bond cleavage in H2O2* yielding OOH* and H* on the (111) facet of Ir after preadsorption of 1.9 C5H4Et per nm², 1.61 nm² of surface per periodic cell
functional: harmonic transition-state theory on r2SCAN+rVV10//rev-vdW-DF2
remark: the same calculation in rev-vdW-DF2 missed its lab check on clean surfaces' barriers; an adsorbed state may be short-lived
log10 of the reverse rate coefficient in s⁻¹ per surface site at 300 °C, for unit coverages of the reacting species: 9.1

reaction HCOOH* → HCO* + OH* on Ru(10-15) precovered with 2.4 Me-amd per nm², 1.69 nm² cell, Me-amd: N,N'-dimethylacetamidinate
functional: harmonic transition-state theory on rev-vdW-DF2
remark: this method missed its lab check on clean surfaces' barriers; an adsorbed state may be short-lived
log10 of the reverse rate coefficient in s⁻¹ per surface site at 300 °C, for unit coverages of the reacting species: 0.5